Simulation summary

| formula | symmetry | system | theory | result |
|---|---|---|---|---|
| L10 MnGa | P4/mmm | (101) surface, ending in MnGa over MnGa | r²SCAN | local moment on the manganese atoms nearest the surface 3.92 μ_B |
| Mn(OH)Cl | Pnma | (100) surface, outermost layer OHCl, subsurface Mn | r²SCAN+U+rVV10 | local moment on the manganese atoms nearest the surface 4.06 μ_B |
| C2H8Cl2CuN4 | C2/c | (001) surface, outermost layer H (out of H3N), subsurface a half-occupied layer of H, a half-occupied layer of C2H4, a half-occupied layer of H, CN, Cl, H2N (out of H3N) and HN | r²SCAN+rVV10 | local moment on the copper atoms nearest the surface 0.55 μ_B |
| Zr6FeAl2 | P-62m | (10-10) surface, outermost layer Zr, subsurface Al | r²SCAN | local moment on the iron atoms nearest the surface 1.35 μ_B |
| BaGdCo2O5 | P4/mmm | (101) surface, outermost layer a half-occupied layer of Ba, subsurface O | r²SCAN | local moment on the cobalt atoms nearest the surface 2.25 μ_B; local moment on the gadolinium atoms nearest the surface 6.86 μ_B |
| NiGeO3 | Pmma | (001) surface, outermost layer O, subsurface Ge and 2 O | r²SCAN+U | local moment on the nickel atoms nearest the surface 1.68 μ_B |
| Ca2MnTa2O8 | C2/c | (001) surface, outermost layer a half-occupied layer of O, subsurface 2 O, O, Ca2MnTa2, O, 2 O, 2 O and 2 O | r²SCAN+U | local moment on the manganese atoms nearest the surface 4.11 μ_B |
| Ag2Cu(NO3)4 | P-1 | (011) surface, outermost layer 2 O, subsurface O | r²SCAN | local moment on the copper atoms nearest the surface 0.65 μ_B |
| C14 TaCo2 | P63/mmc | (10-10) surface, ending in Ta2Co over 2 Co | r²SCAN | local moment on the cobalt atoms nearest the surface 1.83 μ_B |
| CsTiBr3 | C2/m | (010) surface, outermost layer a half-occupied layer of Br, subsurface CsTiBr | r²SCAN+U+rVV10 | local moment on the titanium atoms nearest the surface 1.60 μ_B |
| Cu2WO5 | C2/m | (100) surface, ending in 2 O over Cu | r²SCAN | local moment on the copper atoms nearest the surface 0.59 μ_B |
| Heusler Co2NbAl | Fm-3m | (111) surface, outermost layer a half-occupied layer of Al, subsurface Co | r²SCAN | local moment on the cobalt atoms nearest the surface 1.23 μ_B |
| TaVO4 | C2/m | (110) surface, outermost layer O, subsurface O and V | r²SCAN+U | local moment on the vanadium atoms nearest the surface 1.47 μ_B |
| trichromium dicarbide | Pnma | (101) surface, outermost layer C, subsurface Cr, Cr and CrC | r²SCAN | local moment on the chromium atoms nearest the surface 1.55 μ_B |
| Ba2Cu(BO3)2 | C2/m | (100) surface, outermost layer Ba, subsurface O | r²SCAN | local moment on the copper atoms nearest the surface 0.63 μ_B |
| Cu2Te2O5Cl2 | P-4 | (001) surface, ending in Cu2O2 over 2 Cl | r²SCAN | local moment on the copper atoms nearest the surface 0.64 μ_B |
| MnIr5Al4 | P4/mmm | (110) surface, outermost layer MnIr5Al4, subsurface MnIr5Al4 | r²SCAN | local moment on the manganese atoms nearest the surface 4.07 μ_B |
| Ba2W3O10 | C2/m | (100) surface, outermost layer a half-occupied layer of O, subsurface O | r²SCAN+U | local moment on the tungsten atoms nearest the surface 0.27 μ_B |
| NaMnZr2F11 | C2/m | (100) surface, outermost layer a half-occupied layer of F, subsurface F | r²SCAN+U | local moment on the manganese atoms nearest the surface 4.18 μ_B |
| calcite-type iron(III) borate | R-3c | (10-14) surface, outermost layer O, subsurface FeBO | r²SCAN+U | local moment on the iron atoms nearest the surface 3.88 μ_B |
| EuAl2Ge2 | P-3m1 | (10-11) surface, outermost layer Al, subsurface Ge | r²SCAN | local moment on the europium atoms nearest the surface 6.83 μ_B |
| Ca2Fe2Ge2C | C2/m | (20-1) surface, outermost layer Ge, subsurface Fe | r²SCAN | local moment on the iron atoms nearest the surface 1.61 μ_B |
| europium dicarbide | I4/mmm | (110) surface, outermost layer EuC2, subsurface EuC2 | r²SCAN | local moment on the europium atoms nearest the surface 6.61 μ_B |
| CaNi3 | R-3m | (0001) surface, outermost layer a half-occupied layer of Ni, subsurface Ca | r²SCAN | local moment on the nickel atoms nearest the surface 0.54 μ_B |